GaSiSe₃ in C2/m, #12 was studied in r2SCAN+rVV10, where its mean Bader charge on gallium atoms equals 0.78 e, its mean Bader charge on silicon atoms equals 2.14 e and its mean Bader charge on selenium atoms equals -0.97 e.
Within r2SCAN meta-GGA, Y₂Ir₅GaB₂ in P4/mbm, #127 is found to have a mean interband ε″ (800–2500 nm) of 23.
Within r2SCAN meta-GGA, NiRh₂Zn in I4̄m2, #119 is found to have a CIELAB lightness of 87, a CIELAB a* of -1, a CIE 1976 b* coordinate of 1 and a C*_ab of 2.
Within r2SCAN meta-GGA, CoNi₃ in Cmmm, #65 is found to have a theoretical bandgap of 0.00 eV.
Within r2SCAN meta-GGA, YMg₂Sn in P4/mmm, #123 is found to have a resistivity–mean free path product along the worst axis of 19.5 ×10⁻¹⁶ Ω m².
Sc₄SeS₂ in R3̄m, #166 was studied in r2SCAN meta-GGA, where its reflectance at 450 nm equals 29 %, its reflectance at 550 nm equals 42 %, its reflectance at 633 nm equals 59 % and its reflectance at 650 nm equals 60 %.
CsLiHfSe₃ in P2₁/m, #11 was studied in HSE06 hybrid DFT, where its theoretical bandgap equals 1.92 eV.
Sr₂Ag₃Zn₄Sn in P4̄m2, #115 was studied in r2SCAN meta-GGA, where its resistivity–mean free path product along the worst axis equals 48.2 ×10⁻¹⁶ Ω m².
Within r2SCAN meta-GGA, V₂Ni₃Ru in Cmmm, #65 is found to have a shortest V–Ru bond length of 2.47 Å and a NN Ni–Ni separation of 2.48 Å.
Ba₃Pt₃Ga₈ in Immm, #71 was studied in r2SCAN meta-GGA (remark: metallic, and in good metals electrons carry most of the heat), where its Pugh ratio (K/G) equals 1.84, its longitudinal elastic wave velocity (v_l) equals 3.52 km s⁻¹, its speed of sound (transverse waves) equals 1.98 km s⁻¹, its average sound velocity equals 2.20 km s⁻¹, its Debye characteristic temperature equals 231 K and its minimum lattice thermal conductivity equals 0.52 W/mK.
Within r2SCAN meta-GGA, V₂RuIr₅ in Amm2, #38 is found to have a stiffness coefficient c44 of 209 GPa, a stiffness coefficient c55 of 163 GPa and a stiffness coefficient c66 of 166 GPa.
FeNi₅ in C2/m, #12 was studied in r2SCAN meta-GGA, where its Bader volume averaged over Fe sites equals 10.2 Å^3 and its Bader volume averaged over Ni sites equals 10.8 Å^3.
mercury(I) perrhenate in P2₁/c, #14 was studied in r2SCAN+rVV10, where its hole mass along the b-axis equals 1.6 m_e, its hole effective mass at 5 degrees from the crystallographic a direction equals 4.0 m_e and its valence-band hole effective mass at an angle of 5° to the reciprocal axis c* equals 29 m_e.
LaScAg₂Sn₂ in P3m1, #156 was studied in r2SCAN meta-GGA, where its mean interband ε″ (800–2500 nm) equals 24.
Within r2SCAN+rVV10, C₂₀H₁₄CdN₁₆S₂ in P1̄, #2 is found to have an E_hull of 261 meV per atom, a cohesive energy per atom of 5.04 eV atom⁻¹ and a mass density of 1.91 g cm⁻³.
KMoO₂(PO₄) in Fddd, #70 was studied in r2SCAN meta-GGA, where its stiffness coefficient c44 equals 14.1 GPa, its stiffness coefficient c55 equals 40.7 GPa and its stiffness coefficient c66 equals 16.5 GPa.
Within r2SCAN+U+rVV10, VCl₂F₂ in P2/c, #13 is found to have an effective DOS N_v (T = 300 K) of 1.9e+20 per cm³, a valence-band separation E_v1 − E_v2 within the VBM spin channel of 0.00 eV and a magnitude of the VBM offset between spin channels of 1.08 eV.
Within r2SCAN+rVV10, BaSrAs₃ in Cmmm, #65 is found to have an ω_p of 2.72 eV, a √⟨v_F²⟩ of 4.49 ×10⁵ m/s, a product of resistivity and mean free path of 32.6 ×10⁻¹⁶ Ω m², a smallest intraband plasma frequency of 1.69 eV, a largest principal value of ω_p of 3.40 eV and a ρ_0λ along the best axis of 23.0 ×10⁻¹⁶ Ω m².
Within r2SCAN shifted to the HSE06 gap, molybdenum(VI) oxide in Pna2₁, #33 is found to have a direct absorption onset at α = 1 μm⁻¹ of 3.52 eV, a theoretical onset energy in excess of the band gap E_g of 0.44 eV, a direct absorption onset at α = 10 μm⁻¹ of 3.89 eV, a direct optical absorption coefficient α at λ = 589 nm of 0.00 per μm and an ideal solar cell efficiency for a 0.5 μm thick absorber with direct absorption only of 1.5 %.
KTlZnF4 in I4mm was studied in r2SCAN meta-GGA, where its shortest Zn–F bond length equals 2.00 Å, its shortest Tl–F bond length equals 2.71 Å and its shortest K–F bond length equals 2.75 Å.
Within r2SCAN+SOC, RaSrAl₄O₈ in Imm2, #44 is found to have a magnitude of the valence-band spin splitting of 1 meV and a conduction-band spin splitting of 0.00 meV.
Sr2Ag5Ga3 in P-4m2 was studied in r2SCAN meta-GGA, where its Bader volume averaged over Sr sites equals 19.8 Å^3, its Bader volume averaged over Ag sites equals 23.7 Å^3 and its Bader volume averaged over Ga sites equals 21.0 Å^3.
CaLa2CBi in P4/mmm was studied in r2SCAN+rVV10, where its ω_p equals 3.03 eV, its √⟨v_F²⟩ equals 4.49 ×10⁵ m/s, its product of resistivity and mean free path equals 24.7 ×10⁻¹⁶ Ω m², its smallest intraband plasma frequency equals 2.87 eV, its largest principal value of ω_p equals 3.34 eV and its ρ_0λ along the best axis equals 22.5 ×10⁻¹⁶ Ω m².
Within r2SCAN meta-GGA, K₆Be₈O₁₁ in P1̄, #2 is found to have a shortest Be–O bond length of 1.54 Å and a shortest K–O bond length of 2.53 Å.